Simulation summary

With PBEsol, we obtain for a substitutional iron impurity at the tungsten site (Fe_W) in Al6WTi in P4/mmm (substitution level 1/4) a N(E) within ~0.4 eV of EF of 0.329 states/eV per atom, a spin polarisation in the vicinity of the Fermi level of -13.45 %, a net magnetic moment of the simulation cell (spin only) of 2.101 μB and a highest spin moment of any atom of 1.803 μB.

With PBE, we obtain for BiSr2Ba2Sb in Imm2 a N(E) within ~0.4 eV of EF of 0.492 states/eV per atom.